Compound  System  Functional  Remark  Result
F-doped amorphous Ga-Zn-O (one F_O, Ga:Zn = 2:1)  O site, d(Ga–O) = 1.89, 1.93, 1.96 Å in the defect-free cell, EF = E_CBM, chemical potentials from ½F₂ and ½O₂  DD-PBE0  a learned potential made the glass; not checked against measurements; one site in one model; includes a lasting rearrangement of the glass  formation energy in charge state -1 -1.07 eV
AlH₂I adsorbed on the Al/Ir-terminated IrAl(110) surface  -  detailed balance with unit sticking on rev-vdW-DF2  this method missed its lab check on binding energies; a bond is so stretched that an adsorbate may be little more than its pieces  base-10 logarithm of the desorption rate constant in s⁻¹ at 200 °C -21.5; base-10 logarithm of the desorption rate constant in s⁻¹ at 300 °C -14.8; base-10 logarithm of the desorption rate constant in s⁻¹ at 400 °C -10.2
amorphous SiO₂ slab bearing 4.1 OH per square nanometer of surface  band of the bend of OH bonded to Si (mixed with the Si-O stretch of OH bonded to Si; motion of the slab's own bonds; the lower in wavenumber of 2 such; one mode per cell) at the reacting site before the step O-H* + SiHCl3 → O-SiHCl2* + HCl, cell area 1.5 nm²  rev-vdW-DF2  such values missed their lab check in r2SCAN+rVV10; one small patch, and a learned potential made the glass; less sure, as it couples to atoms that were held  vibrational frequency in the harmonic approximation 817 cm^-1
bare Cu(111) slab  O atom (bonded to C, and to Cu of the surface) of intact adsorbed CF3COOH, 1.14 nm⁻² coverage  RPBE ΔSCF on r2SCAN+rVV10 geometries  its lab check passed, but had no case like this  oxygen 1s electron binding energy below the Fermi level after calibration against a single experimental peak 532.16 eV
hydroxylated monoclinic ZrO2(-111), with 4.5 bridging OH per nm²  C atom (bonded to H and 2 O, and to O of the surface) of intact adsorbed HCOOH, coverage 0.75 per nm²  r2SCAN+rVV10  at best metastable, as a reacted form is lower; a bond of the surface opens  C–H bond length 1.10 Å; d_min(C–O) 1.34 Å; maximum C–O bond length 1.42 Å; carbon–oxygen bond distance to the surface 1.44 Å; perpendicular height above the outermost heavy atom of the adsorbate-free substrate 0.5 Å
H adsorbed on clean W(110), coverage 3.5 nm⁻²  0.85 nm² surface cell  r2SCAN+rVV10  -  number of severed backbonds in the slab cell 0.0
CH₃CCH₃* dissociation to CH₃CCH₂* + H* on the CoSi(100) surface exposing both Co and Si  -  r2SCAN+rVV10//rev-vdW-DF2  not checked against measurements; the slab's lower magnetic state isn't used  surface reaction energy ΔE, each adsorbate in its own cell -0.08 eV
a single Cl adatom on Pt(111)  -  GGA-PBEsol  not checked against measurements  E_ads (vs. isolated atom, negative = bound) -3.073 eV
the gas-phase reaction Al(acac)Cl2 → Al(acac)Cl + Cl  acac: acetylacetonate  a collision-limit estimate on PBE0-D3(BJ) with Lindemann falloff  not checked against measurements  log10 of an upper bound on the rate constant in s⁻¹ at 300 °C, in 100 Pa of N₂ -29.7
gaseous WF6(SMe2)  name: (dimethyl sulfide)hexafluorotungsten  r2SCAN-D4//ωB97X-D3(BJ)  not checked against measurements  ionization energy without geometry relaxation 10.18 eV; IP_ad (cation is a complex of weakly interacting fragments) 8.35 eV; vertical electron affinity (VEA) 1.32 eV; AEA to a weakly bound anionic complex of fragments 2.73 eV
bare α-Al2O3(0001)  etch step CH2F2(g) → CH2F (on 1 O) + F (on 1 Al) (CH2F2 breaking its C-F bond), 1.37 nm² cell  RPBE//r2SCAN+rVV10  not checked against measurements  E_act (adsorbed reactants → TS) 0.82 eV; transition-state energy relative to the separated reactants 0.51 eV; activation energy of the reverse reaction 1.74 eV
amorphous Si₂N₂O slab bearing NH₂ (1.7 nm⁻²), OH (3.4 nm⁻²) and NH (3.4 nm⁻²)  reaction O-H* + SiMe3(NMe2) → O-SiMe3* + HNMe2 (SiMe3(NMe2) = (dimethylamino)trimethylsilane), 1.18 nm² supercell  HSE06-D3(BJ)//r2SCAN+rVV10  not checked against measurements; its edge-sharing tetrahedra may be unusually reactive; one patch of a glass that a learned potential made; the slab has a lower form  ΔEr for forming the adsorbed products from the non-interacting reactants -1.43 eV; reaction energy to the fully separated products, referenced to the separated reactants -1.04 eV; ΔE_des (gaseous product) 0.40 eV